Computed values

When monoclinic Cd₃In₂GeO₈ (Cm, no. 8) (-1% uniaxial strain along [100]) is calculated with DFT-LDA, the largest O–ligand distance in the first coordination shell is 2.217 Å and the average lateral strain is 0.399 %. When orthorhombic PbPdO₂ (Imma, no. 74) (+1.5% uniaxial strain along [001]) is calculated with DFT (PBE), the largest O–ligand distance in the first coordination shell is 2.061 Å and the average lateral strain is -0.480 %.